DFT results

formula & space group & case & theory & remark & result \\
\hline
tetragonal As1 Nb1 & I4$_1$md, #109 & freestanding 2.95-nm-thick (001)-oriented thin film, 20 atomic layers, unlike faces with the top one Nb-terminated, with 8.3 F atoms/nm² adsorbed in an ordered layer on the top face & r²SCAN & - & separation of atomic planes 1 and 2 from the top after relaxation 1.009 Å; separation of atomic planes 2 and 3 from the top after relaxation 1.952 Å; separation of atomic planes 3 and 4 from the top after relaxation 0.982 Å \\
non-crystalline Ga-Zn oxide of metal composition Ga:Zn = 1:2 & - & O atom (bonded to 1 Ga and 3 Zn; to 1 Ga and 2 Zn without the defect; 3.55 Å from the defect) at an O vacancy (charge +2; the missing O was bonded to 1 Ga and 2 Zn; nearest metals Zn at 1.9 Å, Ga at 2.2 Å, Zn at 2.6 Å, Ga at 3.2 Å and Ga at 3.9 Å) & r²SCAN & such values missed their lab check; a learned potential made the glass; includes a lasting rearrangement of the glass & ¹⁷O quadrupolar coupling constant C_Q 3.13 MHz; quadrupolar asymmetry parameter η$_Q$ 0.78 \\
α-Al$_2$O$_3$ & R$\bar{3}$c, #167 & $\mathrm{Zn_{Al}}$-$\mathrm{Ge_{Al}}$ pair, charge -1, spin 1/2, about C3 symmetry, nucleus: Ge with 6 O at 1.99 to 2.07 Å, part of the defect and with the most spin & r²SCAN on HSE06 geometries & this charge is never the stable one; the isotropic part lacks core polarization & a$_{iso}$(⁷³Ge) -1529 MHz; ⁷³Ge dipolar hyperfine constant T (A∥ = a$_{iso}$ + 2T) -3.52 MHz \\
Si & - & vanadium interstitial complexed with a substitutional Au impurity, charge 0, spin 1, about C3v symmetry, nucleus: Si with 4 Si at 2.32 to 2.42 Å and 1 V at 2.51 Å, 2.51 Å from the atom with the most spin, mean of 3 alike & HSE06 & the isotropic part lacks core polarization & ²⁹Si A-tensor principal component of least magnitude 29.6 MHz; middle principal silicon-29 HFC value by magnitude 30.5 MHz; largest-magnitude principal component of A(²⁹Si) 36.5 MHz \\
zinc-blende ZnSe & F-43m & Li on Zn's site next to interstitial H, charge 0, C3v symmetry, local vibrational mode: the 3rd highest of 3, a bend or wag of H across its bond to Se, 2-fold degenerate & r²SCAN & the cell may be too small; less sure, as it changed much with one k-point & harmonic wavenumber 401 cm^-1; harmonic wavenumber with deuterium substituted for the hydrogen atom of the defect 298 cm^-1; harmonic vibrational wavenumber after ⁷Li → ⁶Li substitution of the defect Li atom 402 cm^-1 \\
gas-phase oxidative addition of H$_2$S to MoCl$_4$ to form MoH(SH)Cl$_4$ & - & - & transition-state theory with Eckart tunneling on PBE0-D3(BJ)//ωB97X-D3(BJ) & the same calculation in ωB97M-V missed its lab check on rates; needs a change of spin, so may be far slower; another path, which needs no crossing of spins, may set the rate; may be far slower at low pressure & log10 of the high-pressure-limit rate constant (cm³ molecule⁻¹ s⁻¹) for the singlet pathway at 100 °C -29.2; log10 of the high-pressure-limit rate constant (cm³ molecule⁻¹ s⁻¹) for the singlet pathway at 200 °C -25.9; log10 of the high-pressure-limit rate constant (cm³ molecule⁻¹ s⁻¹) for the singlet pathway at 300 °C -23.8; log10 of the high-pressure-limit rate constant (cm³ molecule⁻¹ s⁻¹) for the singlet pathway at 400 °C -22.2 \\
K/Ta co-doped perovskite CaTiO$_3$ (1 K_Ca + 1 Ta_Ti per 8 f.u.) & - & one quasi-random cell, stress-free, space group P1, pseudocubic axes a ≤ b ≤ c & PBEsol & not checked against measurements; the perovskite cell's tilts and polarity may come from its cation order; includes local shifts around the defects & polar displacement parallel to a averaged over titanium sites 0.020 Å; mean polar off-centring of titanium along the b axis 0.042 Å; average polar shift of Ti in the c direction 0.073 Å \\
MIM capacitor of t-phase (P42/nmc) ZrO$_2$ (100) with its N-terminated TiN(111) top and bottom electrodes shorted & - & 8 cation planes thick, clamped to the polar phase's lattice, pseudocubic indices, fourfold axis in the plane along the polar phase's long axis, rock-salt TiN strained to fit the film, abrupt single-domain model & LDA on r²SCAN+rVV10 geometries & not checked against measurements; an electrode reconstructed & magnitude of E$_⊥$ in the film 0.0 MV/cm \\
Al1 As1 & - & $\mathrm{Vac_{Al}}$, net spin 3 μB at charge 0 and 2 μB at charge -1 & DD-r²SCAN + one-dimensional multiphonon theory with HSE06 coupling & the spin is unsure; from an extrapolated curve; other routes probably dominate; such values missed their lab check badly, and real capture can be far faster & direct multiphonon hole capture cross-section at 300 K, charge state -1 1.4e-18 cm² \\
reaction Ru(CH3)Cp(CO)2* → RuCp(CO)2* + CH3* on Ru(0001) precovered with 1.9 (Cp) per nm² & - & 1.59 nm² cell & harmonic transition-state theory on r²SCAN+rVV10//rev-vdW-DF2 & the same calculation in rev-vdW-DF2 missed its lab check on clean surfaces' barriers; may be too fast, as any rise to the separated fragments isn't counted & log10 of the rate constant of the forward reaction in s⁻¹ at 200 °C 7.0; log10 of the rate constant of the forward reaction in s⁻¹ at 300 °C 8.0; log10 of the rate constant of the forward reaction in s⁻¹ at 400 °C 8.8; log10(reaction probability per collision from the gas) at 300 °C, site blocking by the layer ignored 0.0 \\
cubic Al3 As4 In1 & P$\bar{4}$3m, #215 & $\mathrm{Ar_{i}}$, an ordered alloy & DD-RSH-CAM & - & d$_{min}$(Ar–Al), q = +2 2.57 Å; d$_{min}$(Ar–Al), q = 0 2.64 Å \\
ZrC & Fm-3m & Mn on C's site & optB86b-vdW on r²SCAN geometries & not checked against measurements & heat of solution of manganese (references: bulk Mn, diamond-phase carbon) 5.88 eV \\
O$_2$ on Ir(111) with 7.8 preadsorbed Cl atoms per nm² & - & 1.03 nm² cell & rev-vdW-DF2 & this method missed its lab check on clean surfaces; the layer rearranges into a higher form than its reference, and a lower one may exist; the search may have missed a lower arrangement of the layer & ΔE$_{ads}$ (negative for stable adsorption) -0.92 eV; change in adsorption energy relative to the clean surface (positive = weaker binding) 0.67 eV \\
orthorhombic Ni2 Si1 & Pnma, #62 & freestanding 1.75-nm-thick (001)-oriented thin film, 30 atomic layers, both faces Ni-terminated and cut 0.64 Å above the next Si layer, 300 K, current along [010] & RPBE on rescaled r²SCAN geometries & not checked against measurements & conductance per unit width in the ballistic limit (Fermi energy shifted by -0.2 eV) 10.0 G₀/nm; conductance per unit width in the ballistic limit (Fermi energy shifted by -0.1 eV) 11.7 G₀/nm; conductance per unit width in the ballistic limit (Fermi energy shifted by +0.1 eV) 13.2 G₀/nm; conductance per unit width in the ballistic limit (Fermi energy shifted by +0.2 eV) 15.4 G₀/nm \\
amorphous In-Zn oxide (In:Zn = 2:1) & - & In atom (bonded to 5 O; 3.02 Å from the defect) at interstitial H (charge -1; as a hydroxyl; nearest metals In at 2.5 Å, Zn at 2.5 Å, In at 2.6 Å, In at 2.7 Å and In at 3.0 Å) & r²SCAN & such values missed their lab check, which had only other elements; a learned potential made the glass; it may ionize in a larger cell; metals trap two of the electrons, and in HSE06 such forms are almost never as stable as charge +1 & nuclear quadrupole interaction constant C_Q(¹¹⁵In) 105 MHz; quadrupolar asymmetry parameter η$_Q$ 0.87 \\
m-HfO$_2$ & - & $\mathrm{Cu_{i}}$-$\mathrm{Ca_{Hf}}$ pair, charge +2, spin 1/2, about C1 symmetry & DD-PBE0 on HSE06 geometries & - & sum of Ca atomic spin populations 0.01 electrons; sum of Cu atomic spin populations 0.00 electrons; sum of Hf atomic spin populations -0.03 electrons; sum of O atomic spin populations 1.03 electrons \\